Computed values

Compound, Space group, System, Theory, Remark, Result
Ga2Mg3Bi3, Fmmm, -, HSE, doubtful: it includes the strain energy of another functional's geometry, formation enthalpy -0.03 eV/atom
InCd3ScO6, R3m, "Zn_Cd center (site 2 of 3), on 1 of 12 sublattice sites", GGA-PBEsol, -, calculated largest energy gap near the Fermi level 0.470 eV; calculated occupied-unoccupied gap 0.470 eV
In2TeSe, P2/m, -, r2SCAN+D3(BJ), -, average distance between Te and its 3 nearest neighbours 2.832 Å; average distance between Se and its 3 nearest neighbours 2.666 Å
D019 Co3Pt, P63/mmc, "(0001) surface, 8.2 Å film", HSE, -, magnetic moment per atom 1.68 Bohr magnetons per atom
Zr4AuC2As, P-6m2, -, r²SCAN, -, "near-Fermi-level density of states (DOS, window half-width ≈ 0.4 eV) 0.479 states/eV per atom"
D019 trititanium aluminide, -, "Cu_Al center, on 1 of 12 sublattice sites", r²SCAN, -, lattice parameter a 5.734 Å; c lattice constant 4.645 Å; avg. dopant–NN distance (12 neighbors) 2.836 Å; atomic volume change ΔΩ/Ω_0 -0.219 %
Co5Ta4, -, "(100)-oriented film, around 12 Å thick, {110} surface in the parent cubic setting, substitutional Ru on the outermost Co sites", GGA-PBEsol, -, "near-Fermi-level density of states (DOS, window half-width ≈ 0.2 eV) 0.883 states/eV per atom"
SnAgY, P6_3mc, "(10-10) slab, 8.1 Å slab", WC, -, "near-Fermi-level density of states (DOS, window half-width ≈ 0.2 eV) 0.544 states/eV per atom"
ordered Ga0.75Al0.25P, I-42m, "Ge_Ga center (site 2 of 2), on 1 of 15 sublattice sites", GGA-PBEsol, -, substitution energy 1.61 eV
Mg3Ca, P6_3/mmc, "(10-10) slab, 11.7 Å slab", HSE, doubtful: it includes the strain energy of another functional's geometry, surface formation energy 0.59 J/m^2
Al3CuCo2, P4/mmm, "(101) slab, 5.4 Å slab", HSE, doubtful: it includes the strain energy of another functional's geometry, surface formation energy 1.72 J/m^2
Cu7Au6, R-3m, -, r²SCAN, -, "near-Fermi-level density of states (DOS, window half-width ≈ 0.4 eV) 0.302 states/eV per atom"
Au5Pt4, I4/mmm, "neutral H_i center, Pt-rich environment, 27 atoms per supercell", GGA-PBEsol, doubtful, ΔE_f 0.10 eV
Zn6Ag3Au2, C2/m, -, optB86b-vdW, doubtful, "near-Fermi-level density of states (DOS, window half-width ≈ 0.4 eV) 0.302 states/eV per atom"
Zn4CdSe4Te, R3m, "(11-20) slab, 6.1 Å slab", r²SCAN, -, surface formation energy 0.33 J/m^2
Y2CS, R-3m, "neutral Cu_i center, 28-atom supercell, referenced to the pure elements", HSE, doubtful: it includes the strain energy of another functional's geometry, ΔE_f 2.16 eV
TaZr3C2, P-3m1, -, r²SCAN, -, Ta2C–Zr2C mixing energy (P-3m1 endmembers as reference) 36.55 meV/atom
In2Ga5Sb7, I-4m2, "Hg substituting for Ga (site 2 of 3), 1 in 10", SevenNet-l3i5 (machine-learned potential), -, substitution energy 0.19 eV
SiN2, Pa-3, "Co substituting for Si, 1 in 16", r²SCAN, -, substitution energy 3.12 eV
A15 Mo3Ge, Pm-3n, "Hf substituting for Mo, 1 in 24", HSE, -, substitution energy -0.41 eV
ZrPtGe, P63mc, "(11-20) surface, 6.4 Å film", GGA-PBEsol, -, surface formation energy 2.11 J/m^2
TiAl3-type Pd3In, I4/mmm, "Ca substituting for Pd (site 2 of 2), 1 in 24", PET-OMat-S (machine-learned potential), -, substitution energy -0.26 eV
Ga5AlAs5Sb, Cm, "P substituting for Sb, 1 in 4", LDA, doubtful: it includes the strain energy of another functional's geometry, substitution energy -0.70 eV
NbCu3S2Te2, Cmm2, "P_S center, on 1 of 8 sublattice sites", r2SCAN+rVV10, -, substitution energy 1.82 eV